Calculated properties

a-HfO2 surface covered with fluorine at 6.7 atoms/nm², reaction [C4H9S]* + MoO2Cl2 → Cl* + [C4H9S]MoO2Cl at a full inhibitor layer of butanethiol (bound by BuSH + F* → C4H9S* + HF; 4.2 per nm²), less one molecule per cell,, 1.19 nm² supercell by HSE06-D3(BJ)//r2SCAN+rVV10 (remark: not checked against measurements; one patch of a glass that a learned potential made; other bonds change too; the slab has a lower form) => reaction energy before product desorption, relative to the separated reactants -1.01 eV, energy of the separated products relative to the separated reactants 0.38 eV
clean (110) facet of W, reaction Hf(OiPr)4 → Hf(OiPr)3* + OiPr* (Hf(OiPr)4 = tetraisopropoxohafnium) at a full inhibitor layer of aniline (bound by aniline → C6H6N* + ½ H2; 2.7 per nm²), less one molecule per cell,, 1.48 nm² periodic slab, gas held at 10 Pa by transition-state theory on rev-vdW-DF2//r2SCAN+rVV10 (remark: not checked against measurements; a lower path may exist; an unconfirmed saddle; with estimated vibrations) => Arrhenius activation energy referenced to the adsorbed state at 250 °C 0.14 eV, log10 of the first-order rate constant for reaction of the adsorbed species, in s⁻¹, at 250 °C 11.7, base-10 logarithm of the reverse rate coefficient in s⁻¹ at 250 °C 12.5, log10(forward TOF / s⁻¹) at 250 °C, without the back reaction 3.0
bare TiN(100), Mo(CO)6 adsorbed on a full inhibitor layer of aniline (bound by aniline → C6H6N* + ½ H2; 4.5 per nm²), less one molecule per cell,, 1.78 nm² cell by optB88-vdW//r2SCAN+rVV10 (remark: not checked against measurements; its electronic state is in doubt) => molecular E_ads, negative for exothermic adsorption -0.75 eV
clean (0001) facet of Ru, tricarbonyl(trimethylenemethane)ruthenium adsorbed on a full inhibitor layer of acetone (bound by acetone → C3H5O* + ½ H2; 4.4 per nm²), less one molecule per cell,, 1.57 nm² supercell by rev-vdW-DF2//r2SCAN+rVV10 (remark: not checked against measurements; it binds more strongly between the inhibitors) => molecular E_ads, negative for exothermic adsorption -0.65 eV
bare Cu(111), (1-ethyl-1,4-cyclohexadiene)(ethylbenzene)ruthenium adsorbed on a full inhibitor layer of aniline (bound by aniline → C6H6N* + ½ H2; 5.4 per nm²), 1.48 nm² cell, gas at 10 Pa by transition-state theory on optB88-vdW//r2SCAN+rVV10 (remark: not checked against measurements; with estimated vibrations) => lg θeq for molecular adsorption at 250 °C, with no reactions considered -7.2
methylated a-SiO2 slab modeling SiOCH, bearing 2.8 Si-CH3 groups and 1.4 OH groups per nm², reaction O-H* + Cu(hfac)2 → O-Cu(hfac)* + Hhfac (Cu(hfac)2 = bis(hexafluoroacetylacetonato)copper) at a full inhibitor layer of (dimethylamino)trimethylsilane (bound by SiMe3(NMe2) + H* → SiC3H9* + C2H7N; 0.7 per nm²), 1.45 nm² supercell by HSE06-D3(BJ)//r2SCAN+rVV10 (remark: not checked against measurements; one patch of a glass that a learned potential made; the slab may have a lower form) => energy of the separated products relative to the separated reactants 1.13 eV